Compound	System	Theory	Remark	Transition-state energy relative to the separated reactants [eV]	Activation energy from the adsorbed state [eV]	Change in transition-state energy on inhibition, inhibited minus uninhibited, most favourable site on each surface [eV]	Reaction energy with the products still adsorbed, referenced to the separated reactants [eV]
pristine Ru(0001)	reaction HfCp(NMe2)3 → C11H22HfN3* + H* (by C-H scission; HfCp(NMe2)3 = (cyclopentadienyl)tris(dimethylamido)hafnium) at a full inhibitor layer of 2,2,6,6-tetramethyl-3,5-heptanedione (enol) (bound by Hthd → C11H19O2* + ½ H2; 1.9 per nm²), less one molecule per cell,, surface cell area 1.57 nm²	optB88-vdW//r²SCAN+rVV10	not checked against measurements; the inhibitors move aside, over an unknown barrier	-1.28	0.78	0.90	-2.21